First-principles data

Crystal	Space group	Functional	Result
MnFeGe2	Cm	r2SCAN	magnetic moment per atom 0.00 μ_B/atom
Cu3PdSbSe5	P212121	HSE06+D3	magnetic moment per atom 0.00 μ_B/atom
beta-MnB$_{4}$O$_{7}$	-	r2SCAN+U	largest site-resolved magnetic moment 4.23 Bohr magnetons; magnetization 0.00 T; energy of the lowest non-ferromagnetic order relative to the ferromagnetic state -4 meV per magnetic atom
Al$_{2}$B$_{5}$	#12	r2SCAN	E$_{form}$ -0.03 eV per atom